{"formula": "Sr2Cu2Zn15", "sg": "R-3m", "xc": "r²SCAN", "CIE 1976 lightness": 86, "CIELAB a* (+ red, − green)": -1, "b*": 0.00, "CIELAB chroma": 1}
{"formula": "hexagonal PtCd2Ga", "sg": "P63/mmc", "xc": "r²SCAN", "CIE 1976 lightness": 81, "CIELAB a* (+ red, − green)": 0.00, "b*": -1, "CIELAB chroma": 1}
{"formula": "Ti2Nb2In", "sg": "C2/m", "xc": "r²SCAN", "CIE 1976 lightness": 80, "CIELAB a* (+ red, − green)": 0.00, "b*": 1, "CIELAB chroma": 1}
{"formula": "orthorhombic Ni2PdSb", "sg": "Pmmn", "xc": "r²SCAN", "CIE 1976 lightness": 76, "CIELAB a* (+ red, − green)": 0.00, "b*": 5, "CIELAB chroma": 5}
{"formula": "hexagonal ScAuSi", "sg": "P-62m", "xc": "r²SCAN", "CIE 1976 lightness": 75, "CIELAB a* (+ red, − green)": -2, "b*": 2, "CIELAB chroma": 3}
{"formula": "Sr3Zn11", "sg": "Immm", "xc": "r²SCAN", "CIE 1976 lightness": 85, "CIELAB a* (+ red, − green)": 0.00, "b*": -2, "CIELAB chroma": 2}
{"formula": "tetragonal LaYInGa", "sg": "P4mm", "xc": "r²SCAN", "CIE 1976 lightness": 83, "CIELAB a* (+ red, − green)": -1, "b*": 2, "CIELAB chroma": 2}
{"formula": "monoclinic Pd8ZnSi2", "sg": "C2/m", "xc": "r²SCAN", "CIE 1976 lightness": 79, "CIELAB a* (+ red, − green)": 0.00, "b*": 3, "CIELAB chroma": 3}
{"formula": "YAuAl4Ge2", "sg": "R-3m", "xc": "r²SCAN", "CIE 1976 lightness": 76, "CIELAB a* (+ red, − green)": -4, "b*": -1, "CIELAB chroma": 4}
{"formula": "Ti6ZnIn", "sg": "P4/mmm", "xc": "r²SCAN", "CIE 1976 lightness": 79, "CIELAB a* (+ red, − green)": 3, "b*": 4, "CIELAB chroma": 5}
{"formula": "MgIr4Zn2Ge", "sg": "P4/mmm", "xc": "r²SCAN", "CIE 1976 lightness": 73, "CIELAB a* (+ red, − green)": 0.00, "b*": -2, "CIELAB chroma": 2}
{"formula": "rhombohedral Ba2Pd6InAs", "sg": "R-3m", "xc": "r²SCAN", "CIE 1976 lightness": 76, "CIELAB a* (+ red, − green)": 0.00, "b*": -2, "CIELAB chroma": 2}
{"formula": "rhombohedral Ba4SrLa3Te8", "sg": "R-3m", "xc": "r2SCAN+rVV10", "CIE 1976 lightness": 44, "CIELAB a* (+ red, − green)": 0.00, "b*": -17, "CIELAB chroma": 17}
{"formula": "Pd12Ag3Al", "sg": "P4/mmm", "xc": "r²SCAN", "CIE 1976 lightness": 84, "CIELAB a* (+ red, − green)": 0.00, "b*": 3, "CIELAB chroma": 3}
{"formula": "LaMg2Pd2Ga2", "sg": "R-3m", "xc": "r²SCAN", "CIE 1976 lightness": 72, "CIELAB a* (+ red, − green)": 10, "b*": -1, "CIELAB chroma": 10}
{"formula": "monoclinic Ba2AuSb2", "sg": "C2/m", "xc": "r2SCAN+rVV10", "CIE 1976 lightness": 71, "CIELAB a* (+ red, − green)": 1, "b*": 0.00, "CIELAB chroma": 1}